Calculated properties

bare RuAl(110), surface Ru atom (bonded to 6 Al and 4 Ru, and to Mg of the adsorbate; level with the adsorbate-free surface's top heavy atom; one of 2 alike) beside reacted MgCp2 (split into C5H5Mg (on Al and Ru) and C5H5 (on Ru)), coverage 1.00 per nm² by RPBE ΔSCF on r²SCAN+rVV10 geometries (remark: its lab check passed, but had no case like this; other products may be lower) -> ruthenium 3d5/2 core-electron binding energy shift (ΔCEBE) from the same level in the substrate -0.15 eV